DFT results

## Ti$_{4}$Fe$_{5}$Al (P4/mmm, no. 123)
SevenNet-l3i5 (machine-learned potential) results
K$_{0}$: 213 GPa